Computed values

1. Ca-doped Sr$_{3}$Ti$_{2}$O$_{7}$ (Ruddlesden-Popper phase, 1 Sr replaced per 2 formula units), stress-free, space group P1, the ideal Ruddlesden-Popper cell's axes a ≤ b, single domain at 0 K and fixed strain: r²SCAN+rVV10 with PBEsol's Born charges and ε∞ (remark: this method missed its lab check; the cell is polar, so this may be a frozen ferroelectric's response) relative permittivity ε$_{r}$ in the a direction from the D–E chord between ±1 MV/cm 114, induced polarization along the a axis at 1 MV/cm for the stiffer field polarity 9.75 μC/cm², ESD at 1 MV/cm along a (stiffer bias polarity) 4.48 J/cm³, polarization change ΔP along a under 1 MV/cm applied in the dielectrically softer sense 10.17 μC/cm², volumetric energy density on charging to 1 MV cm⁻¹ in the dielectrically softer sense along a 4.73 J/cm³
2. reaction NH2* + O* → NH* + OH* on Ni/Si-terminated NiSi(010) (axes b < a < c): r²SCAN+rVV10//rev-vdW-DF2 (remark: the same calculation in rev-vdW-DF2 missed its lab check) E$_{TS}$ − E$_{IS}$, with the reactants adsorbed separately as the initial state 1.13 eV
3. amorphous SiO$_{2}$ network averaging 1/6 OH group per Si atom (model stoichiometry Si$_{36}$O$_{75}$H$_{6}$), one Xe atom, at the minimum-energy site of one simulation cell, centre 3.49 Å from the closest atom of the guest-free glass, closest contact Xe···O = 3.56 Å: rev-vdW-DF2 on r²SCAN+rVV10 geometries (remark: not checked against measurements; the glass is a bond-switching model) solution energy (relative to the free gas, negative if bound) -0.38 eV
4. the reaction Ru(Me-amd)2(CO)* → Ru(Me-amd)2* + CO* on Ru/Si-terminated CsCl-type RuSi(110), Me-amd: N,N'-dimethylacetamidinate: harmonic transition-state theory on RPBE//rev-vdW-DF2 decadic logarithm of the forward rate coefficient in s⁻¹ at 200 °C 0.1, decadic logarithm of the forward rate coefficient in s⁻¹ at 300 °C 2.4, decadic logarithm of the forward rate coefficient in s⁻¹ at 400 °C 4.1, log10 of the reverse reaction rate per site in s⁻¹ at unit coverages and 300 °C -1.8
5. first transition state in the aqueous cleavage of the Si-N bond of Si(NH2)2F-NHSiH3 (a cluster model of silicon nitride) by HF with H3PO4, 3 further explicit waters, etchant at 1 mol/L, its parts already together, associative path; at this point: Si-F forms: B3LYP-D4/C-PCM length of the Si–N bond to the leaving group 1.676 Å, abs(ν$_{imag}$) 61 1/cm, forming Si–F bond distance 3.066 Å, angle between the incoming and leaving groups at the reaction center 64 degrees
6. dissociative ionization of gas-phase MoClI by electron impact to give MoCl⁺ + I + 2e⁻: PBE0-D3(BJ)//ωB97X-D3(BJ) (remark: not checked against measurements; includes a large, rough spin-orbit shift) E$_{th}$ (thermochemical, 0 K) 10.80 eV
7. clean Al(111) surface, surface Al atom (bonded to 6 Al, and to F of the adsorbate; 0.4 Å above the adsorbate-free surface's top heavy atom; one of 2 alike) beside the adsorbed product of the step MoF6 → MoF5* + F*, coverage 0.91 × 10¹⁴ cm⁻²: RPBE ΔSCF on r²SCAN+rVV10 geometries (remark: its lab check passed, but had no case like this; the product may have lower forms) binding energy of the Al 2p3/2 photoemission line (zero at the Fermi level, calibrated using one measured line) 73.29 eV, XPS chemical shift of Al 2p3/2 from the substrate component 0.64 eV
8. CH3C(C)CH adsorbed on Ru(10-11): rev-vdW-DF2 net Bader charge of the adsorbate -0.88 e, ΔΦ (after minus before adsorption) at one adsorbate per 0.93 nm² -0.75 eV, maximum harmonic vibrational wavenumber of the adsorbate 3032 1/cm